Simulation summary

- Ca₂Cu₃O₅ [Immm]: r2SCAN shifted to the HSE06 gap optical absorption edge at 1 μm⁻¹ (direct transitions only) 3.10 eV, calculated absorption threshold measured from the band-gap energy 0.51 eV, optical absorption edge at 10 μm⁻¹ (direct transitions only) 3.32 eV, α at 589 nm (direct transitions only) 0.00 per μm, theoretical maximum power conversion efficiency of a 0.5 μm thick solar cell from direct absorption 2.8 %
- ordered Mg₀.₇₅Hg₀.₂₅S [Pmn2₁]: r2SCAN shifted to the HSE06 gap optical absorption edge at 1 μm⁻¹ (direct transitions only) 3.26 eV, calculated absorption threshold measured from the band-gap energy 0.04 eV, optical absorption edge at 10 μm⁻¹ (direct transitions only) 3.91 eV, α at 589 nm (direct transitions only) 0.00 per μm, theoretical maximum power conversion efficiency of a 0.5 μm thick solar cell from direct absorption 2.5 %
- Cs2PaF7 [C2/c]: r2SCAN shifted to the HSE06 gap optical absorption edge at 1 μm⁻¹ (direct transitions only) 6.42 eV, calculated absorption threshold measured from the band-gap energy 0.14 eV, optical absorption edge at 10 μm⁻¹ (direct transitions only) 6.61 eV, α at 589 nm (direct transitions only) 0.00 per μm, theoretical maximum power conversion efficiency of a 0.5 μm thick solar cell from direct absorption 0.0 %
- Na2Mn3Cl8 [R-3m]: r2SCAN+U shifted to the HSE06 gap optical absorption edge at 1 μm⁻¹ (direct transitions only) 5.89 eV, calculated absorption threshold measured from the band-gap energy 0.92 eV, optical absorption edge at 10 μm⁻¹ (direct transitions only) 6.65 eV, α at 589 nm (direct transitions only) 0.00 per μm, theoretical maximum power conversion efficiency of a 0.5 μm thick solar cell from direct absorption 0.0 %
- AgF₆NaZn₂ [C2/c]: r2SCAN shifted to the HSE06 gap optical absorption edge at 1 μm⁻¹ (direct transitions only) 5.11 eV, calculated absorption threshold measured from the band-gap energy 0.86 eV, optical absorption edge at 10 μm⁻¹ (direct transitions only) 6.74 eV, α at 589 nm (direct transitions only) 0.00 per μm, theoretical maximum power conversion efficiency of a 0.5 μm thick solar cell from direct absorption 0.0 %
- Na₃S₆Sm₂Tm [C2/m]: r2SCAN shifted to the HSE06 gap (remark: 4f levels left out) optical absorption edge at 1 μm⁻¹ (direct transitions only) 3.89 eV, calculated absorption threshold measured from the band-gap energy 0.74 eV, optical absorption edge at 10 μm⁻¹ (direct transitions only) 3.96 eV, α at 589 nm (direct transitions only) 0.00 per μm, theoretical maximum power conversion efficiency of a 0.5 μm thick solar cell from direct absorption 0.2 %
- Br₄CsTl₃ [Cmmm]: r2SCAN+rVV10 shifted to the HSE06 gap optical absorption edge at 1 μm⁻¹ (direct transitions only) 3.38 eV, calculated absorption threshold measured from the band-gap energy 0.08 eV, optical absorption edge at 10 μm⁻¹ (direct transitions only) 4.10 eV, α at 589 nm (direct transitions only) 0.00 per μm, theoretical maximum power conversion efficiency of a 0.5 μm thick solar cell from direct absorption 1.7 %
- NaBeH3 [P21/c]: r2SCAN shifted to the HSE06 gap optical absorption edge at 1 μm⁻¹ (direct transitions only) 6.04 eV, calculated absorption threshold measured from the band-gap energy 0.15 eV, optical absorption edge at 10 μm⁻¹ (direct transitions only) 6.15 eV, α at 589 nm (direct transitions only) 0.00 per μm, theoretical maximum power conversion efficiency of a 0.5 μm thick solar cell from direct absorption 0.0 %
- C₁₀H₁₄FN₅O₅ [P2₁]: r2SCAN+rVV10 shifted to the HSE06 gap optical absorption edge at 1 μm⁻¹ (direct transitions only) 4.85 eV, calculated absorption threshold measured from the band-gap energy 0.00 eV, optical absorption edge at 10 μm⁻¹ (direct transitions only) 4.85 eV, α at 589 nm (direct transitions only) 0.00 per μm, theoretical maximum power conversion efficiency of a 0.5 μm thick solar cell from direct absorption 0.0 %
- C₉H₇Cl₂NO [P1̄]: r2SCAN+rVV10 shifted to the HSE06 gap optical absorption edge at 1 μm⁻¹ (direct transitions only) 2.91 eV, calculated absorption threshold measured from the band-gap energy 0.21 eV, optical absorption edge at 10 μm⁻¹ (direct transitions only) 3.05 eV, α at 589 nm (direct transitions only) 0.00 per μm, theoretical maximum power conversion efficiency of a 0.5 μm thick solar cell from direct absorption 5.4 %
- Ba₃Br₈K₂ [Cmmm]: r2SCAN+rVV10 shifted to the HSE06 gap optical absorption edge at 1 μm⁻¹ (direct transitions only) 5.39 eV, calculated absorption threshold measured from the band-gap energy 0.25 eV, optical absorption edge at 10 μm⁻¹ (direct transitions only) 5.47 eV, α at 589 nm (direct transitions only) 0.00 per μm, theoretical maximum power conversion efficiency of a 0.5 μm thick solar cell from direct absorption 0.0 %
- Gd₂GeO₅ [P2₁/c]: r2SCAN shifted to the HSE06 gap optical absorption edge at 1 μm⁻¹ (direct transitions only) 5.70 eV, calculated absorption threshold measured from the band-gap energy 0.07 eV, optical absorption edge at 10 μm⁻¹ (direct transitions only) 6.15 eV, α at 589 nm (direct transitions only) 0.00 per μm, theoretical maximum power conversion efficiency of a 0.5 μm thick solar cell from direct absorption 0.0 %
- AsCoO₄ [Imma]: r2SCAN+U shifted to the HSE06 gap optical absorption edge at 1 μm⁻¹ (direct transitions only) 4.53 eV, calculated absorption threshold measured from the band-gap energy 0.34 eV, optical absorption edge at 10 μm⁻¹ (direct transitions only) 4.59 eV, α at 589 nm (direct transitions only) 0.00 per μm, theoretical maximum power conversion efficiency of a 0.5 μm thick solar cell from direct absorption 0.0 %
- LiNO2·H2O [P21/c]: r2SCAN+rVV10 shifted to the HSE06 gap optical absorption edge at 1 μm⁻¹ (direct transitions only) 4.86 eV, calculated absorption threshold measured from the band-gap energy 0.06 eV, optical absorption edge at 10 μm⁻¹ (direct transitions only) 6.62 eV, α at 589 nm (direct transitions only) 0.00 per μm, theoretical maximum power conversion efficiency of a 0.5 μm thick solar cell from direct absorption 0.0 %
- AgCl₆CsHf [P3̄1c]: r2SCAN+rVV10 shifted to the HSE06 gap optical absorption edge at 1 μm⁻¹ (direct transitions only) 4.44 eV, calculated absorption threshold measured from the band-gap energy 0.01 eV, optical absorption edge at 10 μm⁻¹ (direct transitions only) 4.54 eV, α at 589 nm (direct transitions only) 0.00 per μm, theoretical maximum power conversion efficiency of a 0.5 μm thick solar cell from direct absorption 0.0 %
- barium zirconate [I4/mcm]: r2SCAN shifted to the HSE06 gap optical absorption edge at 1 μm⁻¹ (direct transitions only) 4.96 eV, calculated absorption threshold measured from the band-gap energy 0.26 eV, optical absorption edge at 10 μm⁻¹ (direct transitions only) 5.50 eV, α at 589 nm (direct transitions only) 0.00 per μm, theoretical maximum power conversion efficiency of a 0.5 μm thick solar cell from direct absorption 0.0 %
- C₆H₁₄CuN₂O₅ [C2/c]: r2SCAN+rVV10 shifted to the HSE06 gap optical absorption edge at 1 μm⁻¹ (direct transitions only) 5.72 eV, calculated absorption threshold measured from the band-gap energy 1.45 eV, optical absorption edge at 10 μm⁻¹ (direct transitions only) 5.81 eV, α at 589 nm (direct transitions only) 0.00 per μm, theoretical maximum power conversion efficiency of a 0.5 μm thick solar cell from direct absorption 0.0 %
- Ca₂Cl₅Cs [Immm]: r2SCAN+rVV10 shifted to the HSE06 gap optical absorption edge at 1 μm⁻¹ (direct transitions only) 6.78 eV, calculated absorption threshold measured from the band-gap energy 0.65 eV, optical absorption edge at 10 μm⁻¹ (direct transitions only) 7.40 eV, α at 589 nm (direct transitions only) 0.00 per μm, theoretical maximum power conversion efficiency of a 0.5 μm thick solar cell from direct absorption 0.0 %
- MgS₁₄Sn₂Y₆ [P3]: r2SCAN shifted to the HSE06 gap optical absorption edge at 1 μm⁻¹ (direct transitions only) 3.00 eV, calculated absorption threshold measured from the band-gap energy 0.15 eV, optical absorption edge at 10 μm⁻¹ (direct transitions only) 3.62 eV, α at 589 nm (direct transitions only) 0.00 per μm, theoretical maximum power conversion efficiency of a 0.5 μm thick solar cell from direct absorption 4.6 %
- B₂Ba₂Fe₂MgO₁₈P₄ [P1]: r2SCAN+U shifted to the HSE06 gap optical absorption edge at 1 μm⁻¹ (direct transitions only) 5.28 eV, calculated absorption threshold measured from the band-gap energy 1.33 eV, optical absorption edge at 10 μm⁻¹ (direct transitions only) 6.91 eV, α at 589 nm (direct transitions only) 0.00 per μm, theoretical maximum power conversion efficiency of a 0.5 μm thick solar cell from direct absorption 0.0 %
- calcium bismuth tantalate [C2/m]: r2SCAN shifted to the HSE06 gap optical absorption edge at 1 μm⁻¹ (direct transitions only) 4.64 eV, calculated absorption threshold measured from the band-gap energy 1.02 eV, optical absorption edge at 10 μm⁻¹ (direct transitions only) 5.02 eV, α at 589 nm (direct transitions only) 0.00 per μm, theoretical maximum power conversion efficiency of a 0.5 μm thick solar cell from direct absorption 0.0 %
- Cs2NbF7 [C2/c]: r2SCAN shifted to the HSE06 gap optical absorption edge at 1 μm⁻¹ (direct transitions only) 7.05 eV, calculated absorption threshold measured from the band-gap energy 0.32 eV, optical absorption edge at 10 μm⁻¹ (direct transitions only) 7.56 eV, α at 589 nm (direct transitions only) 0.00 per μm, theoretical maximum power conversion efficiency of a 0.5 μm thick solar cell from direct absorption 0.0 %
- C₁₆H₁₁N₂OP [P1̄]: r2SCAN+rVV10 shifted to the HSE06 gap optical absorption edge at 1 μm⁻¹ (direct transitions only) 4.14 eV, calculated absorption threshold measured from the band-gap energy 0.20 eV, optical absorption edge at 10 μm⁻¹ (direct transitions only) 4.37 eV, α at 589 nm (direct transitions only) 0.00 per μm, theoretical maximum power conversion efficiency of a 0.5 μm thick solar cell from direct absorption 0.0 %
- Cs₂S₄TiZn [Fddd]: r2SCAN+rVV10 shifted to the HSE06 gap optical absorption edge at 1 μm⁻¹ (direct transitions only) 3.76 eV, calculated absorption threshold measured from the band-gap energy 0.26 eV, optical absorption edge at 10 μm⁻¹ (direct transitions only) 3.95 eV, α at 589 nm (direct transitions only) 0.00 per μm, theoretical maximum power conversion efficiency of a 0.5 μm thick solar cell from direct absorption 0.6 %
- B₃Li₃Nd₂O₉ [P2₁/c]: r2SCAN shifted to the HSE06 gap (remark: 4f levels left out) optical absorption edge at 1 μm⁻¹ (direct transitions only) 6.58 eV, calculated absorption threshold measured from the band-gap energy 0.11 eV, optical absorption edge at 10 μm⁻¹ (direct transitions only) 7.54 eV, α at 589 nm (direct transitions only) 0.00 per μm, theoretical maximum power conversion efficiency of a 0.5 μm thick solar cell from direct absorption 0.0 %
- Ga₂O₇PbSb₂ [R32]: r2SCAN shifted to the HSE06 gap + spin-orbit coupling optical absorption edge at 1 μm⁻¹ (direct transitions only) 4.20 eV, calculated absorption threshold measured from the band-gap energy 0.61 eV, optical absorption edge at 10 μm⁻¹ (direct transitions only) 4.36 eV, α at 589 nm (direct transitions only) 0.00 per μm, theoretical maximum power conversion efficiency of a 0.5 μm thick solar cell from direct absorption 0.0 %
- Dy₂ErK₃O₆ [C2/m]: r2SCAN shifted to the HSE06 gap (remark: 4f levels left out) optical absorption edge at 1 μm⁻¹ (direct transitions only) 5.75 eV, calculated absorption threshold measured from the band-gap energy 0.19 eV, optical absorption edge at 10 μm⁻¹ (direct transitions only) 5.88 eV, α at 589 nm (direct transitions only) 0.00 per μm, theoretical maximum power conversion efficiency of a 0.5 μm thick solar cell from direct absorption 0.0 %
- Co₂F₈InNa [Cmmm]: r2SCAN+U shifted to the HSE06 gap optical absorption edge at 1 μm⁻¹ (direct transitions only) 5.51 eV, calculated absorption threshold measured from the band-gap energy 1.31 eV, optical absorption edge at 10 μm⁻¹ (direct transitions only) 6.70 eV, α at 589 nm (direct transitions only) 0.00 per μm, theoretical maximum power conversion efficiency of a 0.5 μm thick solar cell from direct absorption 0.0 %
- rubidium peroxide [Immm]: r2SCAN shifted to the HSE06 gap optical absorption edge at 1 μm⁻¹ (direct transitions only) 3.85 eV, calculated absorption threshold measured from the band-gap energy 0.45 eV, optical absorption edge at 10 μm⁻¹ (direct transitions only) 4.91 eV, α at 589 nm (direct transitions only) 0.00 per μm, theoretical maximum power conversion efficiency of a 0.5 μm thick solar cell from direct absorption 0.6 %
- HfI₆Na₂ [R3̄]: r2SCAN shifted to the HSE06 gap + spin-orbit coupling optical absorption edge at 1 μm⁻¹ (direct transitions only) 2.87 eV, calculated absorption threshold measured from the band-gap energy 0.12 eV, optical absorption edge at 10 μm⁻¹ (direct transitions only) 3.12 eV, α at 589 nm (direct transitions only) 0.00 per μm, theoretical maximum power conversion efficiency of a 0.5 μm thick solar cell from direct absorption 6.1 %
- C₁₆H₁₅NO₃S [P1̄]: r2SCAN+rVV10 shifted to the HSE06 gap optical absorption edge at 1 μm⁻¹ (direct transitions only) 3.93 eV, calculated absorption threshold measured from the band-gap energy 0.05 eV, optical absorption edge at 10 μm⁻¹ (direct transitions only) 4.50 eV, α at 589 nm (direct transitions only) 0.00 per μm, theoretical maximum power conversion efficiency of a 0.5 μm thick solar cell from direct absorption 0.1 %
- ClCs₃I₂ [P3̄m1]: r2SCAN+rVV10 shifted to the HSE06 gap optical absorption edge at 1 μm⁻¹ (direct transitions only) 5.06 eV, calculated absorption threshold measured from the band-gap energy 0.04 eV, optical absorption edge at 10 μm⁻¹ (direct transitions only) 5.52 eV, α at 589 nm (direct transitions only) 0.00 per μm, theoretical maximum power conversion efficiency of a 0.5 μm thick solar cell from direct absorption 0.0 %